ωB97M-V//ωB97X-D3(BJ) predicts that the gas-phase dissociative ionization e⁻ + BHF → BH + F⁺ + 2 e⁻ (remark: not checked against measurements) has a thermochemical threshold energy at 0 K of 23.71 eV. r²SCAN-D4//ωB97X-D3(BJ) gives the gas-phase dissociative electron attachment e⁻ + AlMe2(OPh) → AlMe2⁻ + OPh (remark: not checked against measurements) a thermochemical threshold energy at 0 K of 3.40 eV. r²SCAN-D4//ωB97X-D3(BJ) gives the gas-phase electron-impact dissociative ionization e + AsOI2 → AsOI⁺ + I + 2e (remark: not checked against measurements) a thermochemical threshold energy at 0 K of 10.23 eV. ωB97M-V//ωB97X-D3(BJ) gives the gas-phase ion-pair formation e⁻ + SiMe(NH2)2 → SiMe(NH2)⁺ + NH2⁻ + e⁻ (remark: not checked against measurements) a thermochemical threshold energy at 0 K of 9.94 eV. r²SCAN-D4//ωB97X-D3(BJ) gives gas-phase negative ion formation via e⁻ + HfCl4(NH3) → HfCl3(NH3) + Cl⁻ (remark: not checked against measurements) a thermochemical threshold energy at 0 K of 1.61 eV. B2GP-PLYP-D3(BJ)//ωB97X-D3(BJ) gives the gas-phase dissociative electron attachment e⁻ + Zr(NMe2)2 → Zr(NMe2)⁻ + NMe2 (remark: not checked against measurements; a ground state's spin is unsure; spin-contaminated) a thermochemical threshold energy at 0 K of 3.53 eV. B2GP-PLYP-D3(BJ)//ωB97X-D3(BJ) gives AlCl2⁻ formation through loss of neutral OCH2CF3 in DEA to gaseous AlCl2(OCH2CF3) (remark: not checked against measurements) a thermochemical threshold energy at 0 K of 2.80 eV. r²SCAN-D4//ωB97X-D3(BJ) gives CFBr2⁻ formation by electron attachment to gas-phase CHFBr2 with loss of a neutral hydrogen atom (remark: not checked against measurements) a thermochemical threshold energy at 0 K of 1.57 eV. r²SCAN-D4//ωB97X-D3(BJ) gives the gas-phase dissociative electron attachment e⁻ + InHMe2 → InMe2 + H⁻ (remark: not checked against measurements) a thermochemical threshold energy at 0 K of 2.21 eV. ωB97M-V//ωB97X-D3(BJ) predicts that the gas-phase dissociative ionization e⁻ + nPrCOOH → CH3CH2CH2CO + OH⁺ + 2 e⁻ (parent molecule: butyric acid) has a thermochemical threshold energy at 0 K of 17.63 eV. ωB97M-V//ωB97X-D3(BJ) gives the gas-phase ion-pair formation e⁻ + Mn(allyl)2 → Mn(allyl)⁺ + allyl⁻ + e⁻ (remark: not checked against measurements; a ground state's spin is unsure) a thermochemical threshold energy at 0 K of 8.38 eV. r²SCAN-D4//ωB97X-D3(BJ) gives gas-phase negative ion formation via e⁻ + SiOF2 → SiF2 + O⁻ (remark: not checked against measurements) a thermochemical threshold energy at 0 K of 3.93 eV. r²SCAN-D4//ωB97X-D3(BJ) gives the gas-phase electron-impact dissociative ionization e + HfHF3 → HfHF2⁺ + F + 2e (remark: not checked against measurements) a thermochemical threshold energy at 0 K of 14.83 eV. PBE0-D3(BJ)//ωB97X-D3(BJ) predicts that the gas-phase dissociative ionization e⁻ + RuMeCl2 → RuCl2⁺ + CH3 + 2 e⁻ (remark: not checked against measurements) has a thermochemical threshold energy at 0 K of 11.56 eV. B2GP-PLYP-D3(BJ)//ωB97X-D3(BJ) predicts that the gas-phase EI fragmentation pathway Ru(CO)2(PH3) + e⁻ → [Ru(CO)(PH3)]⁺ + CO + 2e⁻ (remark: not checked against measurements) has a thermochemical threshold energy at 0 K of 8.90 eV. ωB97M-V//ωB97X-D3(BJ) predicts that the gas-phase dissociative electron attachment e⁻ + BFCl2 → BCl2⁻ + F (remark: not checked against measurements) has a thermochemical threshold energy at 0 K of 5.74 eV.